Calculated properties

BaSr2Lu4O9 (R3)
functional: hybrid DFT (HSE06)
mixing enthalpy with respect to R3 Ba₃Lu₄O₉ and R3 Sr₃Lu₄O₉: -10.76 meV per atom